When the reaction O-[C5H13O2Si]* + HfI4 → O-HfI3* + [C5H13O2Si]I at a full inhibitor layer of trimethoxy(propyl)silane (bound by Si(nPr)(OMe)3 + H* → SiC5H13O2* + CH4O; 2.8 per nm²) on amorphous SiO2 with 4.1×10¹⁴ OH/cm² (1.45 nm² cell) is calculated with optB88-vdW//r2SCAN+rVV10 (remark: not checked against measurements; one patch of a glass that a learned potential made; the separated products may be too high; the slab has a lower form), the E(separated products) − E(separated reactants) is 0.16 eV. When CH3C(C)C(C)CH2* → CH2C(C)C(C)CH2* + H* on Ru(0001) precovered with 3.9 O/nm² (1.02 nm² cell) is calculated with rev-vdW-DF2 (remark: not checked against measurements; the layer rearranges into a higher form than its reference, and a lower one may exist), the reaction energy at infinite separation of the adsorbed species is 0.26 eV. We ran optB88-vdW//rev-vdW-DF2 on the splitting of surface-bound AlH(N(CH3)2) into surface-bound AlH and N(CH3)2 fragments on the (110) face of molybdenum (remark: this method puts whole depositions too far uphill; a bond is so stretched that an adsorbate may be little more than its pieces) and found that its reaction energy at infinite separation of the adsorbed species is 0.01 eV.